formula  symmetry  system  functional  remark  result  measured
CrHfN2  P4/mmm  -  MS2  -  density of states within about 0.2 eV of the Fermi energy 0.300 states/eV per atom; average Fermi velocity 6.476 10⁵ m/s; spin polarisation near the Fermi level -8.05 %; largest on-site spin moment 2.400 μ_B  -
tetragonal Fe2CoPd5  P4/mmm, no. 123  -1.5% biaxial strain parallel to (100)  BLYP  -  density of states within about 0.2 eV of the Fermi energy 0.683 states/eV per atom; spin polarisation near the Fermi level -61.43 %; largest on-site spin moment 3.138 μ_B  -
Mn3CuO4  R-3m  -  SCAN  -  density of states within about 0.2 eV of the Fermi energy 0.341 states/eV per atom; spin polarisation near the Fermi level 99.80 %; largest on-site spin moment 4.458 μ_B  -
hexagonal NbWS4  P-6m2, no. 187  [1-100], [11-20] shear strain component = +3.38%  DFT-PBE  -  density of states within about 0.2 eV of the Fermi energy 0.419 states/eV per atom  -
trigonal RuNi2Si6  P-3m1, no. 164  +2.4% biaxial strain parallel to (0001)  DFT-PBE  -  density of states within about 0.2 eV of the Fermi energy 0.281 states/eV per atom  -
monoclinic NbPtSe4  P2/m, no. 10  P = 8 GPa  r2SCAN+D3(BJ)  -  density of states within about 0.2 eV of the Fermi energy 0.596 states/eV per atom  -
In2BSb3  Imm2  -  DFT-r2SCAN  doubtful  density of states within about 0.2 eV of the Fermi energy 0.046 states/eV per atom  -
rutile vanadium(IV) oxide  P42/mnm, no. 136  -  LAK  -  density of states within about 0.2 eV of the Fermi energy 0.420 states/eV per atom; spin polarisation near the Fermi level 100 %; largest on-site spin moment 1.116 μ_B  -
ScInNb2S4Se4  -  ultrathin sheet  rVV10  -  density of states within about 0.2 eV of the Fermi energy 0.187 states/eV per atom  -
trigonal SnReS2Se2  P3m1, no. 156  -  rSCAN  -  density of states within about 0.2 eV of the Fermi energy 0.387 states/eV per atom  -
Cr2Tl  I4/mmm  -3% biaxial strain in the (001) plane  DFT (LDA)  -  density of states within about 0.2 eV of the Fermi energy 0.966 states/eV per atom; average Fermi velocity 2.853 10⁵ m/s  -
rhombohedral NiCu4Al2  R3m, no. 160  +0.75% biaxial strain parallel to (0001)  DFT-PBEsol  -  density of states within about 0.2 eV of the Fermi energy 0.396 states/eV per atom  -
Fe5Co4Ni  P4/mmm  -  DFT-PBE  doubtful  density of states within about 0.2 eV of the Fermi energy 0.948 states/eV per atom  -
FeB-type titanium monosilicide  Pnma, no. 62  ε_biax = +3.6% in the (001) plane, all other strains zero  DFT-PBE  doubtful  density of states within about 0.2 eV of the Fermi energy 0.340 states/eV per atom  -
hexagonal GaAlNSb  P-6m2, no. 187  -  DFT-PBEsol  -  density of states within about 0.2 eV of the Fermi energy 0.503 states/eV per atom; average Fermi velocity 3.752 10⁵ m/s  -
orthorhombic TiNbMo2  Imm2, no. 44  -  WC  -  density of states within about 0.2 eV of the Fermi energy 0.836 states/eV per atom  -
cubic Ga4As  P-43m, no. 215  at the lattice parameters of Ga4P  DFT-PBE  -  density of states within about 0.2 eV of the Fermi energy 0.360 states/eV per atom  -
cubic elemental rhodium  Fm-3m, no. 225  -  DFT-PBEsol  -  density of states within about 0.2 eV of the Fermi energy 1.284 states/eV per atom; average Fermi velocity 6.199 10⁵ m/s; Hill shear modulus 177.2 GPa; E_Hill 443.3 GPa; elastic constant C11 474.0 GPa; elastic constant C12 208.1 GPa  shear modulus 150 GPa (fcc, 293 K), Young's modulus 379 GPa (293 K, low reliability), C11 413 GPa (fcc, 300 K), C12 194 GPa (fcc, 300 K)
tetragonal niobium(IV) oxide  P42/mnm, no. 136  at the lattice parameters of VO2  WC  -  density of states within about 0.2 eV of the Fermi energy 0.502 states/eV per atom  -
V4CN3  Pm-3m  -  TPSS  -  density of states within about 0.2 eV of the Fermi energy 0.774 states/eV per atom; Hill shear modulus 174.9 GPa; E_Hill 445.4 GPa; elastic constant C11 629.4 GPa; elastic constant C12 176.2 GPa; elastic constant C44 146.9 GPa  -
B2 ScRu  Pm-3m, no. 221  -  revTPSS  -  density of states within about 0.2 eV of the Fermi energy 0.860 states/eV per atom; average Fermi velocity 5.484 10⁵ m/s  -
NaMoO3  R-3c  +0.5% biaxial strain in the (0001) plane  DFT (LDA)  -  density of states within about 0.2 eV of the Fermi energy 0.213 states/eV per atom; E_strain 0.459 meV per atom; half-trace of the in-plane stress tensor (compression negative) 1.281 GPa  -
orthorhombic GeTaCSn  Pmm2, no. 25  P = 15 GPa  DFT-PBE  -  density of states within about 0.2 eV of the Fermi energy 0.481 states/eV per atom  -
trigonal Ce2YO3  P-3m1, no. 164  -  DFT-PBE  doubtful  density of states within about 0.2 eV of the Fermi energy 1.310 states/eV per atom  -
rhombohedral NaRhO2  R-3m, no. 166  -  DFT-PBEsol  doubtful  density of states within about 0.2 eV of the Fermi energy 0.228 states/eV per atom  -
tetragonal CaNi2P2  I4/mmm, no. 139  +1.2% uniaxial deformation along [001]  WC  -  density of states within about 0.2 eV of the Fermi energy 0.440 states/eV per atom  -
B2 PdAl  Pm-3m, no. 221  -  DFT-PBE  -  density of states within about 0.2 eV of the Fermi energy 0.321 states/eV per atom; average Fermi velocity 10.43 10⁵ m/s  -
orthorhombic LiZr2NiIn  Cmmm, no. 65  -0.5% biaxial strain parallel to (001)  DFT-PBE  -  density of states within about 0.2 eV of the Fermi energy 0.848 states/eV per atom; E_strain 0.265 meV per atom; half-trace of the in-plane stress tensor (compression negative) -0.399 GPa  -
K3CoF6  Fm-3m  -  rSCAN  -  density of states within about 0.2 eV of the Fermi energy 0.758 states/eV per atom; spin polarisation near the Fermi level -100 %; largest on-site spin moment 3.222 μ_B  -
NaIn3  Pm-3m  -  WC+SOC  doubtful: the k-mesh, or the interpolation on it, may be too coarse  density of states within about 0.2 eV of the Fermi energy 0.491 states/eV per atom  -
trigonal ordered Sn0.25Si0.25Ge0.5  P3m1, no. 156  +1.5% uniaxial deformation along [11-20]  DFT-PBE  -  density of states within about 0.2 eV of the Fermi energy 0.046 states/eV per atom  -
hexagonal ordered Ta0.25Nb0.75N  P-6m2, no. 187  +1% biaxial strain parallel to (10-10)  DFT (LDA)  -  density of states within about 0.2 eV of the Fermi energy 0.194 states/eV per atom; E_strain 4.526 meV per atom; half-trace of the in-plane stress tensor (compression negative) 6.917 GPa  -